Simulation summary

* AlAs₃Ga₃P (No. 38), neutral native As interstitial, vs. pure elements, 32 atoms/cell: DFT-PBE E_form 3.2 eV
* C₃NbTaTi (No. 44), neutral C vacancy (site 2 of 3), vs. pure elements, 30 atoms/cell: PET-OMAD-S (machine-learned potential) E_form 0.6 eV
* FLi, neutral F vacancy, 32-atom cell, Li-rich growth conditions: r2SCAN+rVV10 (remark: doubtful: it includes the strain energy of another functional's geometry) E_form 1.2 eV
* CaSO4 (F-43m), neutral O vacancy, 24-atom cell, from the pure elements: SevenNet-l3i5 (machine-learned potential) E_form 3.0 eV
* Mo₃Te₈W (No. 25), neutral Mo vacancy (site 1 of 3), vs. pure elements, 24 atoms/cell: rVV10 (remark: doubtful) E_form 2.7 eV
* AlInN₄Y₂ (No. 160), neutral Al on the In site, vs. pure elements, 32 atoms/cell: DFT-PBEsol (remark: doubtful) E_form -2.1 eV
* MgO₂Zn (No. 156), neutral O vacancy (next to 1 Mg and 3 Zn), vs. pure elements, 32 atoms/cell: RPBE+D4 E_form 4.4 eV
* Bi₂Sb₂Se₃Te₃ (No. 1), neutral Te on the Se site (next to 1 Bi and 2 Sb), vs. pure elements, 30 atoms/cell: RPBE+D3 (remark: doubtful: it includes the strain energy of another functional's geometry) E_form 0.3 eV